DFT results

carbon-depositing step CNH2* → NH2* + C* on the (111) face of rhodium by harmonic transition-state theory on optB88-vdW//rev-vdW-DF2 (remark: the same calculation in rev-vdW-DF2 missed its lab check on barriers) => log₁₀ of the forward rate constant kf (s⁻¹) at 200 °C -6.4, log₁₀ of the forward rate constant kf (s⁻¹) at 300 °C -3.2, log₁₀ of the forward rate constant kf (s⁻¹) at 400 °C -0.9, log10 of the reverse reaction rate per site in s⁻¹ at unit coverages and 300 °C 1.1
the reaction CH2NH2* → CHNH2* + H* on Al/Co-terminated CoAl(110) by harmonic transition-state theory on RPBE//rev-vdW-DF2 => log₁₀ of the forward rate constant kf (s⁻¹) at 200 °C 11.5, log₁₀ of the forward rate constant kf (s⁻¹) at 300 °C 11.8, log₁₀ of the forward rate constant kf (s⁻¹) at 400 °C 12.1, log10 of the reverse reaction rate per site in s⁻¹ at unit coverages and 300 °C 8.5
cyclo[CH(O)CHCH2CHCHCH](ads) + O(ads) → cyclo[CH(O)CHCHCHCHCH](ads) + OH(ads) on Ir(111) by harmonic transition-state theory on optB88-vdW//rev-vdW-DF2 (remark: the same calculation in rev-vdW-DF2 missed its lab check on barriers) => log10 of the site-normalized forward rate constant in s⁻¹ at unit coverages, 200 °C -1.9, log10 of the site-normalized forward rate constant in s⁻¹ at unit coverages, 300 °C 0.8, log10 of the site-normalized forward rate constant in s⁻¹ at unit coverages, 400 °C 2.7, log10 of the reverse reaction rate per site in s⁻¹ at unit coverages and 300 °C 0.7
reaction Mo(CO)* → Mo* + CO* on Mo/N-terminated β-Mo2N(001) by harmonic transition-state theory on optB88-vdW//rev-vdW-DF2 (remark: the same calculation in rev-vdW-DF2 missed its lab check on barriers; an earlier saddle may be higher) => log₁₀ of the forward rate constant kf (s⁻¹) at 200 °C 8.6, log₁₀ of the forward rate constant kf (s⁻¹) at 300 °C 9.4, log₁₀ of the forward rate constant kf (s⁻¹) at 400 °C 10.0, log10 of the reverse reaction rate per site in s⁻¹ at unit coverages and 300 °C 10.1